DFT results

| formula | space group | system | method | remark | result |
|---|---|---|---|---|---|
| m-HfO2 | - | Ta at an interstitial site, charge +2, spin 1/2, about C1 symmetry, nucleus: O with 3 Hf at 2.11 to 2.32 Å and 1 Ta at 2.19 Å, 2.19 Å from the atom with the most spin | r²SCAN on HSE06 geometries | the sign means little, as η is near 1 | quadrupole coupling eQVzz/h of ¹⁷O 2.56 MHz |
| β-Si3N4 | P63/m | P incorporated on the Si sublattice adjacent to O at an interstitial site, charge 0, spin 1/2, about Cs symmetry, nucleus: O with 1 P at 1.49 Å, part of the defect, 4.48 Å from the atom with the most spin | r²SCAN on HSE06 geometries | - | quadrupole coupling eQVzz/h of ¹⁷O -4.66 MHz; net spin on the atom (in its Voronoi cell) 0.000 electrons |
| zircon-type ZrSiO4 | - | O-site vacancy, charge -1, spin 1/2, about Cs symmetry, nucleus: O with 1 Si at 1.61 Å and 2 Zr at 2.21 to 2.26 Å, 2.26 Å from the atom with the most spin | DFT-HSE06 | the sign means little, as η is near 1 | quadrupole coupling eQVzz/h of ¹⁷O 2.77 MHz; field-gradient asymmetry η 0.92 |
| rutile (TiO2) | - | Ga incorporated on the Ti sublattice, charge +1, spin 1, about Cs symmetry, nucleus: O with 1 Ga at 2.02 Å and 2 Ti at 2.12 to 2.13 Å, with the most spin, mean of 2 alike | r²SCAN on HSE06 geometries | - | quadrupole coupling eQVzz/h of ¹⁷O -12.0 MHz; net spin on the atom (in its Voronoi cell) 0.791 electrons |
| α-quartz SiO2 | - | Sn incorporated on the Si sublattice adjacent to an O-site vacancy, charge +1, spin 1/2, about C1 symmetry, nucleus: O with 1 Si at 1.60 Å and 1 Sn at 1.94 Å, 1.94 Å from the atom with the most spin | r²SCAN on HSE06 geometries | this charge is never the stable one | quadrupole coupling eQVzz/h of ¹⁷O -5.71 MHz; net spin on the atom (in its Voronoi cell) 0.079 electrons |
| sapphire (Al2O3) | - | O interstitial adjacent to an O interstitial, charge -1, spin 1/2, about C1 symmetry, nucleus: O with 4 Al at 1.81 to 2.03 Å, 4.05 Å from the atom with the most spin | r²SCAN on HSE06 geometries | this charge is never the stable one | quadrupole coupling eQVzz/h of ¹⁷O 1.83 MHz; net spin on the atom (in its Voronoi cell) 0.040 electrons |
| InGaZnO4 | P2/m | Sn incorporated on the Ga sublattice adjacent to a Zn-site vacancy, Ga and Zn ordered in rows, charge 0, spin 1/2, about C1 symmetry, nucleus: O with 1 Zn at 2.01 Å and 3 In at 2.14 to 2.18 Å, 2.72 Å from the atom with the most spin | DD-PBE0 on HSE06 geometries | this charge is never the stable one; the sign means little, as η is near 1 | quadrupole coupling eQVzz/h of ¹⁷O 1.13 MHz |
| beta-Ga2O3 | - | N at an interstitial site, charge +1, spin 1, about Cs symmetry, nucleus: O with 1 N at 1.22 Å and 1 Ga at 2.01 Å, 1.22 Å from the atom with the most spin | r²SCAN on HSE06 geometries | - | quadrupole coupling eQVzz/h of ¹⁷O -6.33 MHz; net spin on the atom (in its Voronoi cell) 0.621 electrons |
| hafnon (HfSiO4) | - | N incorporated on the O sublattice adjacent to H at an interstitial site, charge +1, spin 1/2, about C1 symmetry, nucleus: O with 1 Si at 1.64 Å and 2 Hf at 2.14 to 2.29 Å, 2.64 Å from the atom with the most spin | r²SCAN on HSE06 geometries | this charge is never the stable one | quadrupole coupling eQVzz/h of ¹⁷O 3.18 MHz; net spin on the atom (in its Voronoi cell) 0.027 electrons |
| cubic In2O3 | - | N incorporated on the O sublattice, charge +3, spin 1, about C1 symmetry, nucleus: O with 4 In at 2.15 to 2.25 Å, 2.86 Å from the atom with the most spin | r²SCAN on HSE06 geometries | - | quadrupole coupling eQVzz/h of ¹⁷O -1.21 MHz; net spin on the atom (in its Voronoi cell) 0.036 electrons |
| monoclinic ZrO2 | P21/c | vacancy of Zr, charge -3, spin 1/2, about C1 symmetry, nucleus: O with 2 Zr at 1.92 to 1.96 Å, 2.86 Å from the atom with the most spin | r²SCAN on HSE06 geometries | this charge is never the stable one | quadrupole coupling eQVzz/h of ¹⁷O 1.36 MHz; net spin on the atom (in its Voronoi cell) 0.016 electrons |
| 2H-AlN | - | O incorporated on the N sublattice, charge 0, spin 1/2, about Cs symmetry, nucleus: O with 4 Al at 1.85 to 2.03 Å, part of the defect, 2.03 Å from the atom with the most spin | r²SCAN on HSE06 geometries | this charge is never the stable one | quadrupole coupling eQVzz/h of ¹⁷O -0.79 MHz; net spin on the atom (in its Voronoi cell) 0.105 electrons |
| argutite (GeO2) | - | O-site vacancy, charge +1, spin 1/2, about C2v symmetry, nucleus: O with 3 Ge at 1.88 to 1.91 Å, 1.88 Å from the atom with the most spin, mean of 2 alike | r²SCAN on HSE06 geometries | this charge is never the stable one | quadrupole coupling eQVzz/h of ¹⁷O 8.20 MHz; net spin on the atom (in its Voronoi cell) 0.024 electrons |
| 4H-SiC | - | B incorporated on the C sublattice adjacent to O at an interstitial site, 4H polytype, charge +2, spin 1/2, on the quasi-cubic site of C, about Cs symmetry, nucleus: O with 1 B at 1.32 Å and 2 Si at 1.80 to 1.83 Å, part of the defect, 1.32 Å from the atom with the most spin | r²SCAN on HSE06 geometries | - | quadrupole coupling eQVzz/h of ¹⁷O 6.08 MHz; net spin on the atom (in its Voronoi cell) 0.112 electrons |
| HfZrO4 | Pc | Cu incorporated on the Hf sublattice, polar orthorhombic phase, Hf and Zr in alternate (001) planes, charge +2, spin 3/2, about C1 symmetry, nucleus: O with 2 Hf at 2.08 to 2.16 Å, 1 Zr at 2.24 Å and 1 O at 2.31 Å, 5.03 Å from the atom with the most spin | r²SCAN on HSE06 geometries | a lower, rearranged state exists | quadrupole coupling eQVzz/h of ¹⁷O -3.36 MHz; net spin on the atom (in its Voronoi cell) 0.280 electrons |
| rock salt MgO | - | Mg-site vacancy adjacent to an O-site vacancy, charge +1, spin 1/2, about C4v symmetry, nucleus: O with 5 Mg at 2.14 to 2.24 Å, with the most spin | r²SCAN on HSE06 geometries | - | quadrupole coupling eQVzz/h of ¹⁷O -11.6 MHz; net spin on the atom (in its Voronoi cell) 0.632 electrons |
| wurtzite ZnO | P63mc | N on O's site next to a vacancy of O, charge +2, spin 1/2, about Cs symmetry, nucleus: O with 4 Zn at 1.89 to 2.01 Å, 3.24 Å from the atom with the most spin, mean of 2 alike | r²SCAN on HSE06 geometries | - | quadrupole coupling eQVzz/h of ¹⁷O -1.02 MHz; net spin on the atom (in its Voronoi cell) 0.015 electrons |
| Si2N2O | Cmc21 | vacancy of N next to interstitial H, charge -1, spin 1/2, about C1 symmetry, nucleus: O with 2 Si at 1.62 to 1.66 Å, 1.66 Å from the atom with the most spin | r²SCAN on HSE06 geometries | this charge is never the stable one | quadrupole coupling eQVzz/h of ¹⁷O -4.17 MHz; net spin on the atom (in its Voronoi cell) 0.020 electrons |